## Pt, (111)-oriented film, around 9 angstroms thick, outermost platinum swapped out for palladium
DFT (PBEsol) results
work function Φ: 5.30 eV

## orthorhombic Cu2GeSe3 in Imm2, S substituting for Se (next to 3 Cu and 1 Ge), 1 in 15
r2SCAN meta-GGA results
lattice parameter a: 3.966 Å
lattice constant b: 11.68 Å
c lattice constant: 5.528 Å
average distance from the dopant site to its 4 nearest neighbors: 2.260 Å
relative change in mean atomic volume: -1.067 %

## hexagonal Mg3N2 in No. 194, (10-10) face, thickness t = 12.0 Å
TASK results
calculated band gap: 1.41 eV
measured: bulk Mg3N2 (anti-bixbyite, Ia-3): band gap = 2.8 eV

## tetragonal CePdGa6 in No. 123, neutral Ce_Ga (next to 5 Ga), 32 atoms/cell
r2SCAN meta-GGA results
max. atomic spin moment ms: 0.910 Bohr magnetons

## monoclinic ZnN6 in No. 5, Au_Zn, x_Au = 25%
PBEsol+SOC results
net μ_spin per cell: 0.980 Bohr magnetons
max. atomic spin moment ms: 0.362 Bohr magnetons
largest magnitude of the atomic orbital moment μL: 0.135 Bohr magnetons

## monoclinic Mg3Zn8Ga in No. 8, neutral Vac_Zn (site 2 of 4), 36 atoms/cell
HSE12 results
density of states N(E) averaged over approximately EF ± 0.4 eV: 0.240 states/eV per atom

## Y2TeS in R3m, (11-20) surface, 5.9 Å film
r2SCAN meta-GGA results
density of states N(E) averaged over approximately EF ± 0.2 eV: 0.566 states/eV per atom

## monoclinic CaGaAlS4 in No. 15, Co_Ga, sublattice concentration 1/6
PBEsol+SOC results
net μ_spin per cell: 3.996 Bohr magnetons
max. atomic spin moment ms: 2.369 Bohr magnetons
largest magnitude of the atomic orbital moment μL: 0.088 Bohr magnetons